{"formula": "cubic Ir₄SrY", "sg": "F4̄3m", "xc": "PET-OMat-S (machine-learned potential)", "formation enthalpy [eV per atom]": -0.52}
{"formula": "tetragonal BiNbTiV", "sg": "I4/mmm", "xc": "DFT (PBEsol)", "density of states within about 0.4 eV of the Fermi energy [states/eV per atom]": 0.838, "VRH shear modulus G [GPa]": 43.68, "Young's modulus (Voigt–Reuss–Hill average) [GPa]": 118.6, "highest phonon frequency at q = 0 for the cell used in the calculation [cm-1]": 252.1, "mixing enthalpy with respect to P4/mmm Ti₂VBi and P4/mmm Nb₂VBi [meV atom⁻¹]": -3.309, "Poisson's ratio (Voigt–Reuss–Hill average)": 0.358}
{"formula": "monoclinic SnNb₂O₆ (tin niobate)", "sg": "C2/c", "case": "-3.6% uniaxial strain along [100]", "xc": "DFT (PBEsol)", "strain energy per atom [meV atom⁻¹]": 6.930, "axial stress under uniaxial loading (tensile positive) [GPa]": -4.745}
{"formula": "BaY2O2", "sg": "I4/mmm", "xc": "BLYP", "minimum optical phonon frequency ω_min at the Γ point (imaginary modes negative) [cm-1]": 40.09}
{"formula": "triclinic C₇Si₄Sn", "sg": "P1", "xc": "WC", "remark": "doubtful: it includes the strain energy of another functional's geometry", "formation enthalpy [eV per atom]": 0.61}
{"formula": "orthorhombic AsPTaV", "sg": "Imm2", "xc": "r2SCAN meta-GGA", "formation enthalpy [eV per atom]": -0.76}
{"formula": "monoclinic BrCs₆H₄I", "sg": "C2/m", "xc": "MACE-MPA-0 (machine-learned potential)", "B_0 [GPa]": 12}
{"formula": "cubic ordered NiSn₁.₂₅Ge₀.₇₅", "sg": "P4̄3m", "case": "+0.8% uniaxial strain along [001]", "xc": "PET-OMat-S (machine-learned potential)", "minimum optical phonon frequency ω_min at the Γ point (imaginary modes negative) [cm-1]": 35.89}